{"formula": "Si(100)-(2×1), with one Br on each dimer atom", "case": "one impact of a neutral 75 eV Ar atom, incident along the normal, aimed at a point 0.1 Å from the highest atom, which is Br, on a line that passes 0.10 Å from Br 2.1 Å above the top and 0.70 Å from Si at the top, slab at 0 K", "xc": "r²SCAN", "remark": "not checked against measurements; the slab is thin for this impact; not converged with the k-mesh; one trajectory, not a mean", "E(relaxed slab) + E(departed species at rest) − E(initial slab) − E(free projectile) [eV]": 16.77}
{"formula": "β-Si3N4(0001), 6.0 nm⁻² NH2 + 6.0 nm⁻² NH, + 5.3 nm⁻² HCl", "case": "one impact of a neutral 50 eV Ar atom, normal incidence, aimed 0.1 Å from the highest Si atom, on a line passing 1.22 Å from an H 4.1 Å above the top and 0.33 Å from an H 3.1 Å above the top, slab at 0 K", "xc": "r2SCAN+rVV10 on r2SCAN geometries", "remark": "not checked against measurements; a longer run might end differently; one trajectory, not a mean", "irreversible energy change: relaxed slab with the Ar and all ejecta at rest, over the untouched slab and the free projectile [eV]": 1.25}